Calculated properties

Formula  System  Functional  Remark  V 2p3/2 binding energy (referenced to the vacuum level of the adsorbate-free surface, calibrated to one measured line) [eV]
OH-terminated m-HfO2(-111) (terminal OH: 2.3 nm⁻², bridging OH: 2.3 nm⁻²)  V atom (in Cl2OV; bonded to O and 2 Cl, and to 2 O of the surface) of the adsorbed product of the step O-H* + VOCl3 → O-VOCl2* + HCl, surface concentration Γ = 0.76 nm⁻²  PBEsol ΔSCF on r2SCAN+rVV10 geometries  its lab check passed, but had no case like this; its calibration, in a metal, may not carry over; the product may have lower forms; less sure, as electrons probably drifted into a level that the hole pulls down; less sure for a transition metal in a compound  521.78